the aqueous oxidation of the Ge-H bond of GeH(GeH3)F-H (a cluster model of germanium) by H2O2 (3 further explicit waters, etchant at 1 mol/L, multistep oxidation) was studied in ωB97M-V/SMD//B3LYP-D4 (remark: this method missed its lab check; probably too high, as this functional overestimates saddles with a long O-O bond), where its electronic energy of the second transition state relative to the separated reactants (H-O forms, Ge-H breaks and O-O breaks) equals 91.2 kJ/mol.

Within ωB97M-V/SMD//B3LYP-D4, H2O2 oxidation of the Ge–Ge linkage of GeF3-GeH3 (a molecular model of germanium) in water (3 further explicit waters, etchant at 1 mol/L, multistep oxidation) (remark: this method missed its lab check; the vibrations don't confirm a saddle) is found to have an electronic energy of the second transition state relative to the separated reactants (Ge-O forms and 2 H transfers) of -5.5 kJ/mol.

H2O2-induced Si–C bond oxidation in aqueous medium for a cluster mimicking low-k SiOC:H (SiF3-CH3) (3 further explicit waters, etchant at 1 mol/L, multistep oxidation) was studied in ωB97M-V/SMD//B3LYP-D4 (remark: this method missed its lab check; probably too high, as this functional overestimates saddles with a long O-O bond), where its electronic energy of the second transition state relative to the separated reactants (C-O forms, Si-C breaks and O-O breaks) equals 89.0 kJ/mol.

Within ωB97M-V/SMD//B3LYP-D4, the aqueous cleavage of the In-O bond of In(OH)2(H2O)-OGa(OH)2(H2O) (a cluster model of an oxide of In, Ga, Zn or Sn, such as IGZO or ITO) by oxalic acid (3 further explicit waters, etchant at 1 mol/L, a path on which the metal first binds the new group) (remark: this method missed its lab check; no saddle was found, so a constrained structure stands in for it; includes the metal's uptake of water; the metal may hold too few waters; forms with a further bridge, which can be much lower, were left out) is found to have a TS2 electronic energy referenced to the free reactants (In-O bond-forming step) of -113.7 kJ mol⁻¹.

Within ωB97M-V/SMD//B3LYP-D4, the aqueous cleavage of the Zn-O bond of Zn(OH)(H2O)2-OIn(OH)2(H2O) (a cluster model of an oxide of In, Ga, Zn or Sn, such as IGZO or ITO) by oxalic acid (3 further explicit waters, etchant at 1 mol/L, a path on which the metal first binds the new group) (remark: this method missed its lab check; the vibrations don't confirm a saddle; includes the metal's uptake of water; the metal may hold too few waters; forms with a further bridge, which can be much lower, were left out) is found to have a TS2 electronic energy referenced to the free reactants (Zn-O bond-forming step) of -149.1 kJ mol⁻¹.

Within ωB97M-V/SMD//B3LYP-D4, Ga–O bond scission in Ga(OH)2(H2O)–OSn(OH)3 (cluster model of In-, Ga-, Zn- or Sn-based oxides like IGZO or ITO) by H3PO4 in water (3 further explicit waters, etchant at 1 mol/L, a path on which the metal first binds the new group) (remark: this method missed its lab check; no saddle was found, so a constrained structure stands in for it; includes the metal's uptake of water; the metal may hold too few waters; forms with a further bridge, which can be much lower, were left out) is found to have an electronic energy of the second transition state (Ga–O bond breaking) with respect to the isolated reactants of -133.7 kJ mol⁻¹.

the aqueous oxidation of the Si-H bond of Si(OSiH3)3-H (a cluster model of silicon's native oxide) by HO2⁻ (3 further explicit waters, etchant at 1 mol/L, multistep oxidation) was studied in ωB97M-V/SMD//B3LYP-D4 (remark: this method missed its lab check; probably too high, as this functional overestimates saddles with a long O-O bond), where its electronic energy of the second transition state relative to the separated reactants (H-O forms, Si-H breaks, O-O breaks and H transfer) equals -2.7 kJ/mol.

Si–C bond cleavage in Si(OH)3-CH2SiH3 (SiC or SiCO cluster model) via acid hydrolysis with H3O⁺ in water (1 further explicit water, etchant at 1 mol/L, dissociative path) was studied in ωB97M-V/SMD//B3LYP-D4 (remark: this method missed its lab check; no saddle was found, so a constrained structure stands in for it; with so few waters the separated reactants lie too high, so the etchant seems too reactive), where its electronic energy of the second transition state (Si–C bond breaking) with respect to the isolated reactants equals 98.3 kJ mol⁻¹ and its ΔE_el(TS3, Si–O formation) vs. separated reactants equals 73.2 kJ mol⁻¹.